First-principles data

1. B2 PdAl: r2SCAN with spin–orbit coupling (remark: not checked against measurements) squared Drude plasma energy 67.5 eV²
2. hexagonal Li1 Pt1 (space group P-6m2): r2SCAN with spin–orbit coupling (remark: not checked against measurements) a-axis Drude plasma energy squared 57.4 eV², cc component of the squared intraband plasma frequency, (ħω_p,cc)² 9.83 eV²
3. rhombohedral La1 Ni2 Si1 (space group R-3m): PBEsol (remark: not checked against measurements) a-axis Drude plasma energy squared 31.2 eV², cc component of the squared intraband plasma frequency, (ħω_p,cc)² 11.5 eV²
4. purple plague (AuAl2) (space group Fm-3m): r2SCAN with spin–orbit coupling (remark: not checked against measurements) squared Drude plasma energy 50.0 eV²
5. CrB-type NbB (space group Cmcm): PBEsol (remark: not checked against measurements) a-axis Drude plasma energy squared 17.7 eV², ħ²ω_p² (Drude, E ∥ b) 26.5 eV², cc component of the squared intraband plasma frequency, (ħω_p,cc)² 27.5 eV²
6. Ni3Sb (space group Pmmn), with the a axis shorter than b: r2SCAN with spin–orbit coupling (remark: not checked against measurements) a-axis Drude plasma energy squared 32.9 eV², ħ²ω_p² (Drude, E ∥ b) 17.2 eV², cc component of the squared intraband plasma frequency, (ħω_p,cc)² 24.2 eV²
7. NiAs-type CuSn (space group P63/mmc): PBEsol (remark: not checked against measurements) a-axis Drude plasma energy squared 72.7 eV², cc component of the squared intraband plasma frequency, (ħω_p,cc)² 57.6 eV²
8. Li2PdGa (space group F-43m): RPBE (remark: not checked against measurements) squared Drude plasma energy 50.7 eV²
9. tetragonal W5Si3: RPBE (remark: not checked against measurements) a-axis Drude plasma energy squared 12.5 eV², cc component of the squared intraband plasma frequency, (ħω_p,cc)² 11.1 eV²
10. L10 PdCd: PBEsol (remark: not checked against measurements) a-axis Drude plasma energy squared 38.1 eV², cc component of the squared intraband plasma frequency, (ħω_p,cc)² 72.6 eV²
11. orthorhombic La1 Pt1 (space group Cmcm): PBEsol (remark: not checked against measurements) a-axis Drude plasma energy squared 27.8 eV², ħ²ω_p² (Drude, E ∥ b) 20.8 eV², cc component of the squared intraband plasma frequency, (ħω_p,cc)² 37.6 eV²
12. B2 RhAl: RPBE (remark: not checked against measurements) squared Drude plasma energy 23.2 eV²
13. cubic Al1 Ni2 Sc1 (space group Fm-3m): r2SCAN (remark: not checked against measurements) squared Drude plasma energy 29.3 eV²
14. tetragonal Ni2 Si2 Zr1 (space group I4/mmm): r2SCAN with spin–orbit coupling (remark: not checked against measurements) a-axis Drude plasma energy squared 21.7 eV², cc component of the squared intraband plasma frequency, (ħω_p,cc)² 41.6 eV²
15. α-Rh2As: r2SCAN with spin–orbit coupling (remark: not checked against measurements) squared Drude plasma energy 39.3 eV²
16. hexagonal Ca1 Ni2 Si1 (space group P6_3/mmc): r2SCAN (remark: not checked against measurements) a-axis Drude plasma energy squared 43.2 eV², cc component of the squared intraband plasma frequency, (ħω_p,cc)² 7.30 eV²
17. MoP (space group P-6m2): RPBE (remark: not checked against measurements) a-axis Drude plasma energy squared 25.2 eV², cc component of the squared intraband plasma frequency, (ħω_p,cc)² 34.3 eV²
18. AlB2-type NbB2: PBEsol (remark: not checked against measurements) a-axis Drude plasma energy squared 70.7 eV², cc component of the squared intraband plasma frequency, (ħω_p,cc)² 76.7 eV²
19. Y2Rh3Ge (space group R-3m): r2SCAN (remark: not checked against measurements) a-axis Drude plasma energy squared 12.1 eV², cc component of the squared intraband plasma frequency, (ħω_p,cc)² 33.1 eV²
20. Ni2In3 (space group P-3m1): r2SCAN (remark: not checked against measurements) a-axis Drude plasma energy squared 30.7 eV², cc component of the squared intraband plasma frequency, (ħω_p,cc)² 18.8 eV²
21. B2 OsAl: r2SCAN with spin–orbit coupling (remark: not checked against measurements) squared Drude plasma energy 62.8 eV²
22. Heusler Rh2CuSn: r2SCAN with spin–orbit coupling (remark: not checked against measurements) squared Drude plasma energy 25.5 eV²
23. hexagonal Pd5 Sr1 (space group P6/mmm): r2SCAN (remark: not checked against measurements) a-axis Drude plasma energy squared 18.3 eV², cc component of the squared intraband plasma frequency, (ħω_p,cc)² 28.9 eV²